Calculated properties

crystal, space group, case, method, remark, result
orthorhombic perovskite barium titanium oxide, -, "+2.4% biaxial strain parallel to (001), zero out-of-plane strain", LDA, -, harmonic average of the effective mass of holes over crystal directions 1.253 m0
GeSiO4, Pmn21, -, r2SCAN, -, harmonic average of the effective mass of holes over crystal directions 1.287 m0
B6N5P, Cm, (001) plane strained biaxially by +1.2%, PBE, -, "harmonic average of the effective mass of holes over crystal directions 0.355 m0; elastic strain energy 4.263 meV atom⁻¹; average in-plane normal stress (+ tensile, − compressive) 8.440 GPa"
dilithium metasilicate (Li2SiO3), Cmc21, "-2.4% biaxial strain parallel to (100), zero out-of-plane strain", PBE, -, harmonic average of the effective mass of holes over crystal directions 2.183 m0
BaGeZr2O6, Pmm2, -, AM05, doubtful, harmonic average of the effective mass of holes over crystal directions 3.180 m0
MgTiS3, Cm, -, r2SCAN+rVV10, doubtful: the gap is so narrow that the bands may be inverted, harmonic average of the effective mass of holes over crystal directions 1.068 m0
CsAu3PCl, P3m1, -, PBEsol, -, harmonic average of the effective mass of holes over crystal directions 0.318 m0
Ga8Se7S, Pm, -, r2SCAN+D3(BJ), -, harmonic average of the effective mass of holes over crystal directions 0.334 m0